Calculated properties

[HSE] FO₂Rb₅ (Cmcm): computed E_gap = 1.4 eV
[HSE] CeKO₅V (C2/c): computed E_gap = 3.9 eV